First-principles data

Calculations on Sn2Au2CaSr [P-3m1, #164] with optB88-vdW (remark: doubtful) yield a density of states within about 0.4 eV of the Fermi level of 0.366 states/eV per atom.

With r2SCAN, we obtain for P at the C position in Nb3TiCN3 [Pm-3m, #221] (1 of 4 replaced) a density of states within about 0.4 eV of the Fermi level of 0.405 states/eV per atom.